DFT results

PbSc2O2 (I4/mmm) / r²SCAN / bulk elastic modulus: 75 GPa
LiNaCO₃ (#189) / r²SCAN (remark: with most of the surface rearranged) / elongation of the equilibrium crystal habit: 1 / flatness of the equilibrium crystal habit: 1.87 / Wulff-averaged surface energy: 0.49 J m-2 / energy of formation for a particle 5 nanometres in size: -1.895 eV per atom
YLa₃O₆ (#148), (0001)-oriented surface / r²SCAN / E_surf: 1.04 J m-2
CoAc₃O₆ (#36) / r2SCAN+U (remark: the magnetic order is undecided) / largest local moment: 2.79 μ_B / saturation magnetization: 0.27 T / E(lowest non-FM order) − E(FM): 0.0 meV per magnetic atom
Sn₃Ti₂O₁₀ (#35) / r²SCAN / bulk elastic modulus: 218 GPa
FeNi₂O₄ (#227), neutral O vacancy (V_O) / r²SCAN / vacancy-induced change in total magnetic moment: -2 μ_B
Al₂Pd₃ (#62) / r²SCAN / volume: 14.3 Å³/atom
Bi₄GeSe₇ (#164) / HSE06+D3 / magnetic moment: 0.00 Bohr magnetons per atom
Hf₄ScN₅ (#166), B interstitial (Bᵢ) / r²SCAN / change in total magnetic moment of the cell on adding one B atom: 0.00 μ_B
AlNi₆V (#225) / r2SCAN+rVV10 / heat of formation: -0.32 eV per atom
SnAu₂SrS₄ (#23) / G₀W₀@r2SCAN (with r2SCAN's spin-orbit coupling added) / computed Eg^dir (G0W0+SOC): 2.72 eV / computed minimum direct gap minus fundamental gap from G0W0 with spin-orbit coupling: 0.55 eV
BaNiF6 (R-3m) / r2SCAN+U / bulk elastic modulus: 59 GPa
B2 FeTi / RPA on RPBE's orbitals, for r2SCAN's lowest face / surface formation energy calculated within the random-phase approximation (RPA): 2.85 J m-2
Ag3SbS4 (Pmn21), Zr on Sb's site / a hydrogen-like model (on r2SCAN's band mass) (remark: a hydrogen-like estimate) / acceptor ionization energy ΔEA from the valence band edge: 0.09 eV / ionization energy of the deepest defect level, measured from the nearer band edge: 0.09 eV
ordered GaSb₀.₂₅As₀.₇₅ (#215), As-site Se (Se_As) / a hydrogen-like model (on r2SCAN+rVV10's band mass) (remark: a hydrogen-like estimate) / donor level below the CBM (HSE06): 0.01 eV / HSE06 ionization energy of the deepest defect level, measured from the nearer band edge: 0.01 eV
Ho3FeB7 (Cmcm) / r²SCAN / volume: 11.1 Å³/atom
Ta3Te2 (I4/mmm) / vdW-DF3-opt2 / volume: 22.2 Å³/atom
Nb₃InO₉ (#11), (102)-oriented surface / r²SCAN / E_surf: 0.90 J m-2
YFe2 (P63/mmc) / r²SCAN / mean E_vac for a set of vacancies: 1.61 eV
Zn₃Ba₂As₂O₂ (#139) / HSE06 / magnetic moment: 0.00 Bohr magnetons per atom
Pt₅Ni₂Si (#55) / r²SCAN / heat of formation: -0.32 eV per atom
Mo₂CeSi₂C (#123) / PBEsol / modulus of rigidity: 106 GPa / modulus of elasticity in tension: 268 GPa
orthorhombic TiGd₂O₅, (100)-oriented surface, on: cation / r²SCAN (remark: with the H2O split) / E_ads (H₂O, metal/metalloid ion site): -2.30 eV / adsorption energy difference (H₂O minus NH₃) at a metal or metalloid cation site: -1.15 eV
CdHf4N3 (P63/mmc), neutral N vacancy, N-rich / r²SCAN / E_form: 3.56 eV